Computed values

We ran PBEsol on Nb2Mo2Co3 [P3m1] and found that its bulk modulus is 255 GPa.
When the neutral Hg vacancy (VHg) in ordered Cd0.5Hg0.25Zn0.25S [P1] (32 atoms/cell) is calculated with AM05 (remark: doubtful: the moment doesn't fit the electron count, so bands are partly filled on this k-mesh), the net magnetic moment of the simulation cell (spin only) is 1.075 μ_B and the largest local spin magnetic moment μ_spin is 0.196 μ_B.
When a Pt-on-Pd substitution (PtPd) (site 1 of 4) in LaHf2Pd9 [P4/mmm] (sublattice concentration 1/18) is calculated with r2SCAN, the unit-cell edge length a is 4.057 Å, the unit-cell parameter c is 12.17 Å, the average nearest-neighbor distance at the 12-coordinate dopant site is 2.960 Å and the lattice volume change on a per-atom basis is 0.180 %.
We ran PBEsol on ZnCuS2 [P-4m2] (remark: doubtful: the average over energy may be far from the value at the Fermi level itself, and can even change the other way) and found that its near-Fermi-level density of states (DOS, window half-width ≈ 0.4 eV) is 0.573 states/eV per atom.
When a 2D sheet of AsSeCl [P21/m] (2L) is calculated with HSEsol, the theoretical bandgap is 1.64 eV.
When Co2Pt2Cu3 [C2/m] is calculated with r2SCAN, the V/N is 12.8 A^3/atom.
When Fe11Ge5 [Pm-3m] is calculated with r2SCAN, the near-Fermi-level density of states (DOS, window half-width ≈ 0.4 eV) is 0.717 states/eV per atom, the spin polarisation in the vicinity of the Fermi level is -43.33 % and the largest local spin magnetic moment μ_spin is 2.853 μ_B.
When YSc2Te4 [C2/m] is calculated with OFR2 (remark: doubtful: it includes the strain energy of another functional's geometry), the ΔE_f is -1.40 eV/atom.
When LaPdP [P63/mmc] is calculated with rev-vdW-DF2 (remark: doubtful), the near-Fermi-level density of states (DOS, window half-width ≈ 0.4 eV) is 0.383 states/eV per atom.
We ran r2SCAN on Sr5Ga2Al3Sn [P-6m2] and found that its unit-cell edge length a is 5.763 Å and its unit-cell parameter c is 10.72 Å.
When Pb2Sn2SeTe3 [C2/m] is calculated with optB86b-vdW (remark: doubtful: the gap is so narrow that the bands may be inverted), the harmonic mean of the directional hole effective masses is 0.075 m₀.
We ran HSE06 on perovskite CaRuO3 (remark: doubtful: it includes the strain energy of another functional's geometry) and found that its ΔE_f is -1.90 eV/atom.